Relaxed structures from a DFT study of an As vacancy near the interface of Al2O3 on In0.5Ga0.5As(110)

They can include metastable forms and reference structures, such as a clean host or a free molecule. Learned potentials proposed many of the starting structures, and made any amorphous part.

A periodic cell (Al120As107Ga60H8In48O180, net moment 1 μB), relaxed in HSE06:
523
Lattice="11.849 12.4576 0 -11.849 12.4576 0 0.4713 -0.3127 30.4117" pbc="T T T"
As -4.465 8.245 0.209
As 1.629 8.241 0.214
As 7.354 8.262 0.2
As 1.666 16.597 0.16
As 1.645 20.697 0.202
As 1.567 4.15 0.349
As -10.204 12.452 0.331
As 1.642 12.452 0.319
As -4.05 16.595 0.442
As 7.826 16.594 0.442
Ga 3.067 6.18 0.543
Ga 3.116 18.658 0.502
Ga -2.922 6.436 0.69
Ga -2.893 10.023 0.737
Ga 8.949 10.024 0.735
Ga -2.783 14.362 0.656
Ga 9.099 14.377 0.674
Ga -2.955 18.909 0.668
Ga 2.734 10.308 0.849
As -4.107 12.28 0.846
Ga -9.107 10.306 0.852
As 7.775 12.289 0.85
Ga 2.775 14.565 0.888
Ga -9.123 14.574 0.957
H -3.284 12.291 2.12
H 8.6 12.294 2.124
In 0.237 16.596 2.363
In 0.283 20.68 2.444
In -5.751 8.209 2.502
In 0.289 8.228 2.469
In 6.056 8.214 2.492
In -11.672 12.365 2.508
In 0.178 12.374 2.502
In -5.744 16.637 2.514
In 6.143 16.629 2.523
In 0.245 4.135 2.624
As -1.39 6.207 2.609
As 4.425 6.172 2.621
As -7.414 10.258 2.628
As 4.426 10.276 2.624
As -1.352 14.501 2.631
As 4.486 14.582 2.638
As 4.465 18.631 2.594
As -1.402 18.66 2.561
As -1.384 22.703 2.647
As -1.344 2.034 2.674
As -1.385 10.255 2.651
In -6.015 12.418 2.714
In 5.877 12.409 2.722
As -7.404 14.595 2.696
As -4.177 8.231 4.622
As 1.747 8.219 4.647
As 7.643 8.255 4.594
As -10.117 12.396 4.64
As 1.739 12.406 4.626
As -4.189 16.574 4.626
As 1.705 16.581 4.58
As 7.688 16.572 4.641
Ga -2.808 18.654 4.637
As 1.75 20.678 4.622
Ga 3.131 6.138 4.718
Ga -2.756 6.169 4.692
Ga -8.768 10.305 4.7
Ga -2.843 10.321 4.666
Ga 3.077 10.305 4.703
Ga 9.007 10.324 4.664
As -4.238 12.414 4.665
As 7.633 12.422 4.696
Ga -2.838 14.492 4.653
Ga 3.081 14.516 4.703
Ga 9.048 14.497 4.702
Ga 3.143 18.612 4.666
Ga -8.828 14.53 4.754
As 1.655 4.132 4.92
In 0.092 -0.015 6.674
In -5.777 8.237 6.697
In 0.107 8.265 6.691
In 6.07 8.255 6.7
As -7.368 10.321 6.729
As 4.476 10.335 6.728
As -1.469 10.356 6.711
In 0.139 12.422 6.696
As -1.465 14.488 6.715
In -5.764 16.61 6.737
In 0.128 16.568 6.672
In 6.088 16.56 6.728
As -1.464 18.642 6.717
As 4.478 18.623 6.734
In 0.122 20.717 6.668
As -1.467 22.799 6.716
As -1.412 2.107 6.767
As -1.403 6.138 6.78
As 4.467 6.192 6.767
In -5.769 12.395 6.781
In 6.05 12.419 6.778
As -7.37 14.507 6.768
As 4.462 14.503 6.761
In 0.297 4.137 7.309
Ga 2.94 6.183 8.744
Ga -2.816 6.206 8.806
As -4.195 8.266 8.781
As 1.698 8.34 8.759
As 7.662 8.257 8.78
Ga -8.752 10.25 8.771
Ga -2.826 10.337 8.78
Ga 9.01 10.342 8.78
Ga 3.083 10.378 8.768
As -10.187 12.296 8.791
As -4.185 12.422 8.846
As 1.715 12.448 8.784
As 7.638 12.408 8.842
Ga -8.517 14.036 8.85
Ga -2.81 14.489 8.804
Ga 3.077 14.513 8.826
Ga 9.031 14.453 8.8
As -4.17 16.563 8.803
As 1.696 16.569 8.779
As 7.679 16.557 8.803
Ga -2.815 18.65 8.804
Ga 3.081 18.622 8.773
As 1.696 20.68 8.762
In 0.244 4.092 10.35
As -1.407 6.14 10.841
As 4.425 6.181 10.761
In 6.039 8.239 10.837
In 0.118 8.272 10.841
As -7.363 10.324 10.802
As -1.483 10.349 10.845
As 4.481 10.339 10.796
As 4.468 18.628 10.812
As -1.488 22.795 10.843
In 0.091 -0.028 10.907
As -1.443 2.082 10.851
In -5.786 8.235 10.854
In -5.786 12.405 10.918
In 0.134 12.417 10.872
In 6.036 12.432 10.916
As -7.384 14.504 10.933
As -1.468 14.494 10.887
As 4.443 14.499 10.905
In -5.794 16.609 10.851
In 0.136 16.559 10.89
In 6.064 16.554 10.861
As -1.461 18.638 10.89
In 0.125 20.726 10.863
As 1.704 4.099 12.685
Ga 3.097 6.157 12.819
Ga -2.931 10.353 12.848
Ga 8.905 10.355 12.848
Ga -2.807 6.151 12.914
As -4.21 8.216 12.938
As 7.597 8.233 12.946
As 1.756 8.261 12.883
Ga -8.69 10.326 12.869
Ga 3.158 10.323 12.861
As -10.106 12.369 12.938
As 1.753 12.378 12.936
Ga -2.872 14.501 12.943
Ga 9.006 14.506 12.918
Ga -2.862 18.636 12.947
Ga 3.115 18.636 12.865
As 1.757 20.722 12.904
As -4.26 12.452 13.026
As 7.6 12.463 13.002
Ga -8.799 14.483 13.001
Ga 3.114 14.464 13.013
As -4.259 16.575 12.979
As 1.765 16.557 12.951
As 7.616 16.574 12.973
As -1.381 2.066 14.917
In 0.209 4.115 14.876
As 4.35 6.164 14.947
In 0.108 8.335 14.915
As -1.576 10.299 14.858
As -7.257 10.39 14.872
As 4.587 10.405 14.87
In 11.839 12.346 14.885
In 0 12.356 14.877
As -1.395 14.521 14.942
In 0.093 20.784 14.931
As -1.586 22.748 14.857
As -1.4 6.182 14.965
In -5.825 8.213 15.025
In 5.985 8.213 15.029
In 0.19 16.571 15.031
As -1.423 18.636 14.986
As 4.383 18.632 14.976
As -7.421 14.475 15.123
As 4.458 14.462 15.149
In -5.872 16.558 15.075
In 5.994 16.551 15.062
In -5.633 12.469 15.308
In 6.249 12.463 15.3
Ga 2.599 6.452 16.679
Ga -8.826 10.296 16.729
Ga 3.025 10.311 16.729
Ga 2.61 18.908 16.694
Ga -2.917 10.285 16.929
Ga 8.929 10.28 16.933
As -10.223 12.363 16.91
As 1.62 12.373 16.917
As -3.971 16.339 16.938
As 7.888 16.347 16.927
Ga -2.826 6.058 16.98
Ga -9.061 14.498 17.005
Ga 2.806 14.492 17.021
Ga -2.847 18.514 16.996
As 1.377 8.492 17.13
As 1.374 20.939 17.136
As 1.453 4.252 17.233
As -4.271 8.092 17.164
As 7.557 8.091 17.164
Ga -2.331 14.303 17.226
Ga 9.519 14.321 17.195
As 1.479 16.711 17.322
As -4.039 12.468 17.434
As 7.829 12.474 17.432
H -7.877 10.402 17.997
H 3.973 10.421 17.998
H -4.746 16.449 18.232
H 7.123 16.451 18.228
O 3.567 6.623 18.324
O -1.523 9.977 18.297
O 3.581 19.088 18.333
O -1.523 22.423 18.297
O -1.097 2.772 18.419
O -1.098 15.241 18.433
O -1.899 5.528 18.829
O -1.901 17.985 18.842
O -8.463 13.909 18.887
O 3.392 13.907 18.901
Al -0.565 4.383 19.022
O -1.398 12.904 19.076
O 10.454 12.892 19.083
O -6.872 16.511 19.141
O 4.98 16.512 19.144
Al -0.56 16.848 19.051
Al -0.867 11.322 19.222
Al 10.984 11.313 19.221
Al -9.756 12.589 19.279
Al 2.094 12.592 19.287
Al 3.789 5.276 19.402
Al 3.793 17.734 19.408
Al 3.851 7.841 19.563
Al -4.812 8.436 19.619
Al 7.031 8.437 19.615
O -6.687 9.019 19.584
O 5.154 9.019 19.578
Al 3.859 20.299 19.576
Al -2.116 9.092 19.732
O -3.805 9.864 19.695
O 8.041 9.863 19.691
O 0.794 11.165 19.731
Al -2.118 21.545 19.735
O 0.797 23.616 19.726
Al -0.707 1.789 19.942
O -3.092 7.649 19.867
O -3.098 20.104 19.87
Al -0.705 14.252 19.95
Al -7.837 15.131 19.986
Al 4.016 15.132 19.998
O -5.584 11.558 20.075
O 6.262 11.559 20.069
O 2.767 4.074 20.215
Al -2.854 6.015 20.24
O 2.779 16.535 20.236
O 1.092 1.349 20.26
O 2.295 8.364 20.345
Al -6.995 10.605 20.336
Al 4.851 10.606 20.332
O -8.649 11.272 20.251
O 3.196 11.274 20.253
O 1.093 13.81 20.268
Al -2.857 18.472 20.25
O 0.731 5.714 20.422
O -5.92 14.747 20.421
O 5.931 14.748 20.425
Al -5.62 16.464 20.405
Al 6.233 16.465 20.406
O 0.727 18.167 20.434
O 2.298 20.819 20.35
O -4.505 5.371 20.532
O 4.518 6.496 20.511
Al 1.887 10.101 20.54
O -4.51 17.828 20.537
O 4.523 18.952 20.521
Al 1.89 22.558 20.541
O -0.926 3.594 20.693
O -0.571 8.525 20.677
O -0.924 16.05 20.712
O -0.571 20.977 20.681
O -1.784 10.716 20.777
O 10.064 10.708 20.776
Al -3.753 11.187 20.776
Al 8.095 11.187 20.771
Al -5.538 13.123 20.768
Al 6.31 13.122 20.768
Al 0.791 7.393 20.907
Al 0.793 19.848 20.913
O -3.811 12.969 21.125
O 8.037 12.967 21.124
O -5.155 7.938 21.393
O 6.687 7.939 21.389
Al 1.658 4.614 21.482
Al 1.661 17.071 21.494
Al 5.925 6.316 21.6
Al 5.932 18.772 21.607
O -1.186 13.654 21.701
O 10.662 13.659 21.698
O -8.314 14.594 21.67
O 3.537 14.592 21.679
Al 1.842 1.779 21.783
Al 1.843 14.239 21.793
O -2.022 5.919 21.857
O -6.418 16.956 21.916
O 5.441 16.957 21.922
O -2.023 18.375 21.867
Al -0.672 9.932 21.982
Al -0.671 22.386 21.982
O -6.877 10.178 22.11
O 4.972 10.18 22.107
O -6.62 12.861 22.08
O 5.234 12.861 22.083
Al -1.634 4.184 22.216
O 1.186 9.95 22.156
Al -2.842 13.857 22.24
Al 9.006 13.857 22.238
Al -1.633 16.642 22.232
O 1.187 22.407 22.156
O -4.099 10.473 22.405
O 7.749 10.473 22.401
O 1.126 3.197 22.504
Al 6.446 9.246 22.547
O 1.129 15.656 22.518
Al -5.401 9.245 22.551
O -3.107 15.59 22.611
O 8.742 15.591 22.605
O 2.615 5.427 22.72
O 0.566 7.077 22.719
O 2.618 17.888 22.728
O 0.569 19.536 22.724
Al -1.224 7.138 22.997
O -10.445 12.959 22.959
O 1.406 12.958 22.965
Al -7.04 14.42 22.993
Al 4.812 14.419 22.999
Al -1.22 19.597 23.002
Al -0.39 12.871 23.064
Al 11.457 12.87 23.057
O 5.183 6.586 23.168
O -1.429 8.867 23.192
Al -7.099 11.598 23.242
Al 4.752 11.598 23.243
O 5.188 19.043 23.174
O -1.428 21.324 23.194
Al 4.311 5.021 23.335
O -0.812 11.231 23.299
O 11.037 11.23 23.295
Al 4.315 17.479 23.34
O -0.723 4.379 23.703
Al 1.958 9.656 23.721
O -2.912 12.884 23.719
O 8.937 12.885 23.717
O -0.721 16.833 23.719
Al 1.958 22.115 23.722
O 2.882 8.173 23.832
O 2.885 20.633 23.836
Al 1.957 6.611 23.915
O -5.409 14.416 23.888
O 6.444 14.416 23.891
Al 1.96 19.07 23.921
Al -3.9 11.378 23.957
Al 7.95 11.378 23.952
O -7.581 15.865 24.04
O 4.271 15.866 24.047
O -8.654 10.894 24.136
O 3.199 10.889 24.136
Al -4.258 15.746 24.113
Al 7.595 15.747 24.112
O -5.718 8.721 24.183
O 6.129 8.72 24.178
O -5.599 11.683 24.19
O 6.252 11.681 24.193
O -7.773 13.188 24.159
O 4.082 13.183 24.162
Al 0.455 2.987 24.278
Al 0.462 15.444 24.298
O -0.673 1.549 24.367
Al 4.518 7.64 24.4
O -0.672 14.008 24.375
Al 4.52 20.098 24.405
Al -9.516 13.02 24.483
Al 2.339 13.019 24.489
O -1.736 6.694 24.616
Al -1.135 10.032 24.602
O -1.73 19.153 24.62
Al -1.134 22.491 24.601
O -4.925 17.197 24.659
O 6.93 17.198 24.66
O 3.59 6.018 24.907
O 0.692 9.679 24.916
O 3.591 18.478 24.912
O 0.692 22.138 24.917
O 2.051 2.237 24.957
O -2.984 10.272 24.96
O 8.866 10.274 24.957
O 2.057 14.692 24.96
Al -0.625 5.329 25.249
Al -2.347 13.731 25.231
Al 9.504 13.73 25.23
Al -5.85 13.12 25.272
Al 6 13.12 25.273
Al -0.619 17.785 25.261
O 0.9 6.383 25.389
O -3.036 15.366 25.353
O 8.819 15.365 25.351
O 0.901 18.847 25.394
Al -8.159 15.235 25.571
Al 3.689 15.241 25.579
O 0.223 3.831 25.835
Al -5.3 8.492 25.9
Al 6.547 8.495 25.896
O 0.238 16.292 25.856
Al -8.534 11.034 25.976
Al 3.317 11.028 25.975
O -9.807 12.26 26.039
O 2.048 12.257 26.042
O -4.137 12.919 25.958
O 7.716 12.921 25.96
O -4.325 6.999 26.074
O -7.032 8.162 26.123
O 4.815 8.163 26.118
O -4.328 19.458 26.069
Al -2.576 7.02 26.156
Al -2.579 19.478 26.152
O -6.923 11.46 26.301
O 4.926 11.462 26.305
O -6.843 14.251 26.336
O 5.01 14.254 26.338
Al -5.004 17.757 26.287
Al 6.848 17.755 26.289
O -1.078 10.305 26.377
O -1.078 22.769 26.375
Al 3.776 5.605 26.638
Al 3.776 18.065 26.642
O 2.988 3.979 26.729
O 2.987 16.441 26.738
O -1.64 5.645 26.76
O 2.518 9.708 26.821
Al 0.652 9.938 26.771
Al -2.868 10.088 26.785
Al 8.981 10.092 26.782
O -1.656 18.096 26.757
O 2.518 22.169 26.822
Al 0.651 22.401 26.772
O -4.715 9.806 26.916
O 7.134 9.808 26.912
O -1.769 13.866 26.88
O 10.09 13.866 26.878
O 5.366 5.432 27.071
Al 1.176 6.802 27.137
O 5.367 17.885 27.07
Al 1.176 19.269 27.14
Al 1.311 3.655 27.206
Al -2.874 15.496 27.157
Al 8.981 15.495 27.154
O -2.4 8.359 27.283
Al 1.316 16.12 27.251
O -2.402 20.819 27.275
O 2.893 6.958 27.427
O 2.893 19.418 27.431
Al 3.733 8.56 27.506
O 7.727 16.75 27.485
O -4.128 16.751 27.484
Al 3.733 21.021 27.509
O 0.301 8.263 27.582
O 0.299 20.729 27.583
Al -6.095 10.725 27.679
Al 5.754 10.724 27.68
Al -3.933 12.789 27.721
Al 7.917 12.788 27.723
O 0.947 1.983 27.825
Al -10.095 12.775 27.821
Al 1.756 12.773 27.826
O 0.938 14.429 27.822
O 0.753 5.242 27.942
O 0.737 17.721 27.947
O -2.779 11.458 27.973
O 0.497 11.451 27.959
O 9.072 11.459 27.975
O 0.498 23.913 27.962
Al -6.895 13.655 28.083
Al 4.959 13.658 28.082
Al -0.764 1.851 28.244
O -8.459 12.988 28.24
O 3.392 13.003 28.244
Al -0.77 14.305 28.242
O -1.45 3.498 28.307
Al -0.983 5.196 28.347
O -5.569 12.323 28.291
O 6.281 12.322 28.292
O -3.811 14.435 28.275
O 8.046 14.434 28.275
O -1.453 15.956 28.312
Al -0.999 17.659 28.343
O -7.108 9.572 28.468
O 4.741 9.568 28.465
Al -1.185 8.241 28.62
Al -1.191 20.703 28.614
Al -1.13 11.472 28.778
Al 10.719 11.475 28.784
Al -4.904 15.762 28.855
Al 6.959 15.76 28.86
O -6.423 15.015 29.017
O 5.439 15.011 29.025
O -1.325 6.591 29.349
O -1.346 19.054 29.342
O -1.271 9.804 29.483
O -1.159 13.156 29.497
O 10.703 13.16 29.501
O -1.274 22.262 29.483
H 4.585 5.821 29.779
H 4.659 18.353 29.761
